Calculated properties

With HSE06 on r2SCAN geometries, we obtain for an extra Fe atom in fluorosilicate glass (SiOF) with 7% F (charge -1, Fermi level at mid-gap, mean over cells' lowest sites) (remark: not checked against measurements; the glass is a bond-switching model) a solution energy with a gas-phase Fe atom as reference of 1.99 eV. With RPBE on r2SCAN geometries, we obtain for a tin substitutional on nickel (SnNi) in Ni2Si (Pnma) (energetically preferred site among the inequivalent ones) (remark: not checked against measurements) a dissolution energy of Sn with elemental bulk Sn and Ni as reference states of 3.35 eV. Calculations on an extra Ir atom in amorphous Zn2SiO4 (charge -1, Fermi level at mid-gap, mean over cells' lowest sites) with r²SCAN (remark: not checked against measurements; a learned potential made the glass) yield a solution energy referenced to bulk Ir of 4.10 eV and a solution energy with a gas-phase Ir atom as reference of -3.01 eV. With PBEsol on r2SCAN geometries, we obtain for interstitial silver (Ag_i) in Ta4N3 (I4/mmm) (vacancy-ordered rock-salt structure) (remark: not checked against measurements) a solution energy of Ag relative to bulk Ag of 6.46 eV. Calculations on an added Be atom in a-Ta75Si25 (starting positions at the largest voids, after relaxation, mean over sites) with PBEsol on r2SCAN geometries (remark: not checked against measurements; a learned potential made the glass) yield a solution energy referenced to bulk Be of 0.12 eV. Calculations on one He atom in amorphous La2O3 (at one cell's lowest site, centred 2.62 Å from the nearest atom of the undisturbed glass, closest contact He to O 2.68 Å) with r2SCAN on r2SCAN+rVV10 geometries (remark: not checked against measurements; a learned potential made the glass) yield a solution energy E_sol (gas-phase reference, negative = bound) of 0.22 eV. Calculations on a hafnium substitutional on niobium (HfNb) in NbSi2 (P6222) with PBEsol on r2SCAN geometries (remark: not checked against measurements) yield a dissolution energy of Hf with elemental bulk Hf and Nb as reference states of 0.17 eV. With RPBE on r2SCAN geometries, we obtain for a tin substitutional on aluminum (SnAl) in PtAl2 (Fm-3m) (remark: not checked against measurements) a dissolution energy of Sn with elemental bulk Sn and Al as reference states of 0.79 eV. With PBEsol on r2SCAN geometries, we obtain for an extra Bi atom in hydrogenated amorphous silicon nitride (SiN:H) with 20% H (charge +3, Fermi level at mid-gap, mean over cells' lowest sites) (remark: not checked against measurements; the glass is a bond-switching model; the guest binds to a flaw of the glass in some cells) a solution energy referenced to bulk Bi of 4.87 eV and a solution energy with a gas-phase Bi atom as reference of 1.97 eV. Calculations on interstitial zinc (Zn_i) in Ti2N (P42/mnm) with optB86b-vdW on r2SCAN geometries (remark: not checked against measurements) yield a solution energy of Zn relative to bulk Zn of 3.69 eV. With PBEsol on r2SCAN geometries, we obtain for an extra Co atom in hydrogenated amorphous silicon carbonitride (SiCN:H) with 21% H (charge -1, Fermi level at mid-gap, mean over cells' lowest sites) (remark: not checked against measurements; the glass is a bond-switching model; the guest binds to a flaw of the glass in some cells; the glass settled further in some cells; this method may prefer other sites) a solution energy referenced to bulk Co of 1.21 eV and a solution energy with a gas-phase Co atom as reference of -4.61 eV. Calculations on an added Co atom in a-Zn2SiO4 (net charge -1, Fermi energy at midgap, cell average over ground-state sites) with PBEsol on r2SCAN geometries (remark: not checked against measurements; a learned potential made the glass) yield a solution energy referenced to bulk Co of 3.42 eV and a solution energy with a gas-phase Co atom as reference of -2.40 eV. Calculations on a potassium substitutional on copper (KCu) in CuAl2 (I4/mcm) with r²SCAN (remark: not checked against measurements) yield a dissolution energy of K with elemental bulk K and Cu as reference states of 5.65 eV. Calculations on a niobium substitutional on silicon (NbSi) in RuSi (Pm-3m) (chemical potentials bounded by the elemental phases or spontaneous vacancy formation, competing compounds not considered) with RPBE on r2SCAN geometries (remark: not checked against measurements; may not be converged with the cell's size) yield a heat of solution of bulk niobium at the Ru-rich limit of 0.57 eV and a heat of solution of bulk niobium at the Si-rich limit of 1.04 eV. With r2SCAN+rVV10 on r2SCAN geometries, we obtain for an added Hf atom in a-Si3N4 (net charge +3, Fermi energy at midgap, cell average over ground-state sites) (remark: not checked against measurements; a learned potential made the glass; the guest binds to a flaw of the glass in some cells; charge or spin leaves the guest in some cells) a solution energy referenced to bulk Hf of 1.61 eV and a solution energy with a gas-phase Hf atom as reference of -5.07 eV. Calculations on an iridium substitutional on ruthenium (IrRu) in RuTi (Pm-3m) with RPBE on r2SCAN geometries (remark: not checked against measurements) yield a dissolution energy of Ir with elemental bulk Ir and Ru as reference states of -0.40 eV.